First-principles data

We ran rMS-RPBEl on rhombohedral zinc manganese titanium oxide (ZnMn2TiO6) in R3 (+1.5% biaxial strain in the (0001) plane, other dimensions held) and found that its largest spin moment on one atom is 4.424 μB.

When K2UF6 in P-62m is calculated with PBEsol+SOC, the largest spin moment on one atom is 1.582 μB and the largest orbital moment on one atom, in size is 2.774 μB.

When monoclinic HfZrTiVS8 in P2/m (on the lattice of HfZrTiSnS8) is calculated with HSE, the largest spin moment on one atom is 1.129 μB.

When orthorhombic cadmium iron mercury telluride (Cd2FeHgTe4) in Pmm2 is calculated with HSE, the largest spin moment on one atom is 3.632 μB.

When orthorhombic chromium oxide (Cr2O3) in Immm (spins parallel) is calculated with DFT-LDA, the largest spin moment on one atom is 2.500 μB. As measured, Cr2O3 (corundum, R-3c) has an ordered moment of 2.76 μB (for Cr).

We ran rVV10 on monoclinic C14H24N2NiO15P4 in C2/c (+2% biaxial strain in the (001) plane) and found that its largest spin moment on one atom is 1.591 μB.

We ran HSE on triclinic CuZn2P2O8 in P-1 (-3.6% biaxial strain in the (100) plane, other dimensions held) and found that its largest spin moment on one atom is 0.755 μB, its energy relative to the unstrained cell is 21.11 meV/atom and its mean in-plane stress, positive in tension is -8.618 GPa.

We ran MS-B86bl on rhombohedral vanadium selenide (VSe2) in R3m (at 0.5 GPa) and found that its largest spin moment on one atom is 1.083 μB.

We ran PBEsol+U on orthorhombic europium iodide (EuI2) in Pnma and found that its largest spin moment on one atom is 6.756 μB.

When rhombohedral cobalt rhodium fluoride (CoRhF6) in R-3 is calculated with HSE, the largest spin moment on one atom is 2.814 μB.

We ran HSE03 on trigonal bismuth ruthenium aluminum oxide (Bi3RuAl2O9) in P-3m1 and found that its largest spin moment on one atom is 0.686 μB.

We ran r2SCAN+SOC on tetragonal sodium praseodymium ruthenium hydride (NaPrRuH6) in P4/nmm and found that its largest spin moment on one atom is 1.879 μB and its largest orbital moment on one atom, in size is 0.572 μB.

When rhombohedral praseodymium aluminum hydride (PrAlH6) in R-3m is calculated with GGA-PBEsol, the largest spin moment on one atom is 1.863 μB.

When MnV2O2F8 in C2/m (at 1 GPa) is calculated with LDA+U, the largest spin moment on one atom is 4.574 μB.

We ran r²SCAN on trigonal CsCrSO6 in P312 (spins parallel) and found that its largest spin moment on one atom is 1.216 μB.

When monoclinic OsS2Cl12 in C2/m is calculated with vdW-DF-C09, the largest spin moment on one atom is 1.286 μB.

We ran HSE on trigonal MgMnTeO6 in P312 (at 2 GPa) (remark: not the ground state) and found that its largest spin moment on one atom is 2.898 μB.

When cubic sodium molybdenum indium fluoride (NaMoIn2F6) in Fm-3m is calculated with MS1, the largest spin moment on one atom is 2.566 μB.

We ran WC on Cs2RhF5 in P4/mmm and found that its largest spin moment on one atom is 0.098 μB.

When orthorhombic strontium nickel nitride (Sr3NiN3) in Cmcm is calculated with GGA-PBEsol (remark: doubtful: two programs disagree under PBEsol), the largest spin moment on one atom is 0.369 μB.

When orthorhombic sodium nickel sulfide (Na2NiS2) in Ibam is calculated with HSE (remark: not the ground state), the largest spin moment on one atom is 1.342 μB.

We ran HSE on VBPO in P4/nmm and found that its largest spin moment on one atom is 2.271 μB.

We ran HSE on orthorhombic CrAsSe in Pca21 (spins up-up-down-down) and found that its largest spin moment on one atom is 3.140 μB.

When orthorhombic cesium rhodium nickel sulfide (Cs2Rh2NiS4) in Cmcm is calculated with HSE, the largest spin moment on one atom is 0.791 μB.